Simulation summary

Calculations on Co3Ge2S2 (space group R-3m) with DFT-PBEsol yield a heat of formation of -0.37 eV/atom.
Calculations on Co1 Ge1 Ni1 (space group I4mm) with DFT (LDA) yield a heat of formation of -0.12 eV/atom.
Calculations on Co2 Cu3 Mo3 (space group R32) with vdW-DF2 (remark: doubtful: it includes the strain energy of another functional's geometry) yield a heat of formation of 0.43 eV/atom.
With BLYP, we obtain for Ca1 O6 Zn5 (space group P3m1) a heat of formation of -1.82 eV/atom.
With rev-vdW-DF2, we obtain for C$_{6}$H$_{2}$B$_{2}$F$_{2}$Se$_{4}$ (space group P$\bar{1}$) a heat of formation of -0.32 eV/atom.
With DFT-r2SCAN, we obtain for LuNi2Ge2 (space group I4/mmm) a heat of formation of -0.67 eV/atom.
Calculations on Ag1 Li8 (space group I4/mmm) with r2SCAN-L yield a heat of formation of -0.06 eV/atom.
Calculations on Al1 W8 (space group I4/mmm) with MACE-MPA-0 (machine-learned potential) yield a heat of formation of 0.03 eV/atom.
Calculations on ordered Zr$_{0.5}$Ti$_{1.5}$Ni$_{2}$InSb (space group C2) with DFT-HSE06 yield a heat of formation of -0.59 eV/atom.
With MACE-MPA-0 (machine-learned potential), we obtain for Mg1 Pb1 S3 Sn1 (space group P3m1) a heat of formation of -0.73 eV/atom.
Calculations on C2 Ni1 Tb1 (space group Amm2) with SevenNet-0 (machine-learned potential) yield a heat of formation of -0.40 eV/atom.
Calculations on Re1 S6 W2 (space group P$\bar{6}$m2) with DFT-r2SCAN (remark: doubtful: it includes the strain energy of another functional's geometry) yield a heat of formation of -0.73 eV/atom.
Calculations on F1 I1 Rb1 (space group I4/mmm) with DFT-r2SCAN yield a heat of formation of -1.99 eV/atom.
Calculations on S8 Sn3 Ti1 (space group P3m1) with rev-vdW-DF2 yield a heat of formation of -0.72 eV/atom.
With DFT-PBEsol, we obtain for Au1 Pt1 (space group Cmmm) a heat of formation of 0.05 eV/atom.
Calculations on Ba6 Hf1 O14 Sn3 (space group Amm2) with WC (remark: doubtful: it includes the strain energy of another functional's geometry) yield a heat of formation of -2.72 eV/atom.
Calculations on Ag1 Ba1 Ga1 Pd1 (space group R3m) with DFT-PBEsol yield a heat of formation of -0.46 eV/atom.
Calculations on Al1 C2 Nb2 Zr1 (space group P6$_{3}$/mmc) with SOGGA yield a heat of formation of -0.71 eV/atom.
Calculations on Co1 Cu7 (space group Fm$\bar{3}$m) with DFT-HSE06 (remark: not the ground state; doubtful) yield a heat of formation of 0.00 eV/atom.
With DFT-PBEsol, we obtain for Pb4 S5 Sn1 (space group R$\bar{3}$m) a heat of formation of -0.53 eV/atom.
Calculations on PdAu2InBi (space group P3m1) with MACE-MPA-0 (machine-learned potential) yield a heat of formation of -0.05 eV/atom.
With DFT-PBEsol, we obtain for Al1 As5 Y4 (space group I4/m) a heat of formation of -1.21 eV/atom.
Calculations on Mn2Hg2S3Te (space group Pmmm) with DFT-r2SCAN (remark: not the ground state) yield a heat of formation of -0.39 eV/atom.
With DFT-r2SCAN, we obtain for ordered Ba$_{0.8}$Ca$_{0.2}$Te (space group R$\bar{3}$m) a heat of formation of -2.06 eV/atom.